At the HSE06 on r2SCAN geometries level, an O atom (bonded to 4 In; 2.93 Å from the defect) at interstitial H (charge -1; as a hydroxyl; nearest metals Zn at 2.5 Å, In at 2.6 Å, In at 2.9 Å, In at 2.9 Å and In at 3.0 Å) in amorphous In-Zn-O with In:Zn = 5:1 (remark: such values missed their lab check; a learned potential made the glass; it may ionize in a larger cell; metals trap two of the electrons, and in HSE06 such forms are almost never as stable as charge +1) shows a ¹⁷O NMR quadrupolar coupling parameter C_Q of -2.19 MHz.

At the HSE06 on r2SCAN geometries level, an O atom (bonded to 2 In and 2 Zn; 3.33 Å from the defect) at interstitial H (charge +1; as a hydroxyl; nearest metals Ga at 2.4 Å, In at 2.5 Å, Zn at 2.6 Å, Zn at 2.7 Å and In at 3.2 Å) in amorphous In-Ga-Zn-O (In:Ga:Zn = 2:1:3) (remark: such values missed their lab check; a learned potential made the glass; includes a lasting rearrangement of the glass) shows a ¹⁷O NMR quadrupolar coupling parameter C_Q of 1.72 MHz.

At the HSE06 on r2SCAN geometries level, an O atom (bonded to 1 In and 3 Zn; 3.54 Å from the defect) at interstitial H (charge +1; as a hydroxyl; nearest metals Zn at 2.4 Å, Zn at 2.5 Å, Zn at 2.6 Å, Zn at 2.7 Å and In at 2.7 Å) in amorphous In-Zn-O with In:Zn = 1:2 (remark: such values missed their lab check; a learned potential made the glass) shows a ¹⁷O NMR quadrupolar coupling parameter C_Q of -1.70 MHz.

According to LAK on r2SCAN geometries, an O atom (bonded to 4 In; 3.20 Å from the defect) at an O vacancy holding one H (charge +1; as H on metal; the missing O was bonded to 2 In and 1 Zn; nearest metals Zn at 1.8 Å, In at 2.1 Å, In at 2.6 Å, In at 3.7 Å and Zn at 3.8 Å) in amorphous In-Zn-O with In:Zn = 2:1 (remark: such values missed their lab check; a learned potential made the glass; includes a lasting rearrangement of the glass) has a ¹⁷O NMR quadrupolar coupling parameter C_Q of 1.54 MHz.

At the HSE06 on r2SCAN geometries level, an O atom (bonded to 2 Ga and 1 Zn; 2.51 Å from the defect) at an O vacancy holding one H (charge -1; as H on metal; the missing O was bonded to 3 Ga; nearest metals Ga at 1.6 Å, Ga at 1.7 Å, Ga at 2.2 Å, Zn at 3.3 Å and Ga at 3.5 Å) in amorphous Ga-Zn oxide (Ga:Zn = 2:1) (remark: such values missed their lab check; a learned potential made the glass; metals trap two of the electrons; the sign means little, as η is near 1) shows a ¹⁷O NMR quadrupolar coupling parameter C_Q of 5.36 MHz.

According to LAK on r2SCAN geometries, an O atom (bonded to 3 In; 1.91 Å from the defect) at interstitial H (charge +1; as a hydroxyl; nearest metals Ga at 2.4 Å, In at 2.6 Å, Ga at 2.6 Å, In at 2.9 Å and In at 2.9 Å) in amorphous In-Ga-Zn-O (In:Ga:Zn = 3:1:1) (remark: such values missed their lab check; a learned potential made the glass) has a ¹⁷O NMR quadrupolar coupling parameter C_Q of 4.06 MHz.

According to HSE06 on r2SCAN geometries, an O atom (bonded to 3 Ga; 3.73 Å from the defect) at an O vacancy (charge +2; the missing O was bonded to 4 Ga; nearest metals Ga at 2.2 Å, Ga at 2.3 Å, Ga at 3.1 Å, Ga at 3.1 Å and Ga at 3.1 Å) in amorphous In-Ga-O with In:Ga = 1:5 (remark: such values missed their lab check; a learned potential made the glass; includes a lasting rearrangement of the glass) has a ¹⁷O NMR quadrupolar coupling parameter C_Q of 5.01 MHz.

At the r2SCAN level, an O atom (bonded to 4 Zn; 2.72 Å from the defect) at interstitial H (charge -1; as H on metal; nearest metals Zn at 1.6 Å, Zn at 1.6 Å, Zn at 2.8 Å, Zn at 2.9 Å and Zn at 3.2 Å) in amorphous Ga-Zn oxide (Ga:Zn = 1:5) (remark: such values missed their lab check; a learned potential made the glass; usually not the lowest form at this charge; includes a lasting rearrangement of the glass) shows a ¹⁷O NMR quadrupolar coupling parameter C_Q of -1.26 MHz and a η (EFG) of 0.44.

At the r2SCAN level, an O atom (bonded to 1 In and 2 Ga; 3.02 Å from the defect) at interstitial H (charge +1; as a hydroxyl; nearest metals Ga at 2.3 Å, Ga at 2.5 Å, Ga at 2.6 Å, In at 2.8 Å and In at 2.9 Å) in amorphous In-Ga oxide (In:Ga = 1:2) (remark: such values missed their lab check; a learned potential made the glass) shows a ¹⁷O NMR quadrupolar coupling parameter C_Q of 3.79 MHz and a η (EFG) of 0.34.

At the HSE06 on r2SCAN geometries level, an O atom (bonded to 1 In and 3 Zn; to 2 In and 2 Zn without the defect; 2.36 Å from the defect) at an O vacancy holding one H (charge -1; as H on metal; the missing O was bonded to 4 Zn; nearest metals Zn at 1.8 Å, Zn at 1.9 Å, Zn at 2.1 Å, Zn at 2.1 Å and Ga at 3.5 Å) in amorphous In-Ga-Zn oxide (In:Ga:Zn = 5:1:6) (remark: such values missed their lab check; a learned potential made the glass; it may ionize in a larger cell; metals trap two of the electrons, and in HSE06 such forms are almost never as stable as charge +1) shows a ¹⁷O NMR quadrupolar coupling parameter C_Q of 1.00 MHz.

At the r2SCAN level, an O atom (neighbours Ga at 1.81 Å (which has 4 O), Zn at 1.87 Å (4 O), Zn at 2.07 Å (5 O); 2.63 Å from the defect) at an O vacancy (charge +2; the missing O was bonded to 2 Ga and 2 Zn; nearest metals Ga at 2.2 Å, Zn at 2.4 Å, Zn at 2.5 Å, Ga at 2.6 Å and Ga at 3.2 Å) in amorphous Ga-Zn-O with Ga:Zn = 1:1 (remark: such values missed their lab check; a learned potential made the glass) shows a ¹⁷O NMR quadrupolar coupling parameter C_Q of 4.82 MHz and a η (EFG) of 0.26.

According to LAK on r2SCAN geometries, an O atom (bonded to 2 In and 1 Zn; 2.88 Å from the defect) at an O vacancy holding two H (charge 0; as two H on metals; the missing O was bonded to 4 In; nearest metals In at 2.1 Å, In at 2.2 Å, In at 2.3 Å, In at 2.4 Å and Ga at 3.2 Å) in amorphous In-Ga-Zn-O (In:Ga:Zn = 4:1:1) (remark: such values missed their lab check; a learned potential made the glass) has a ¹⁷O NMR quadrupolar coupling parameter C_Q of 3.71 MHz.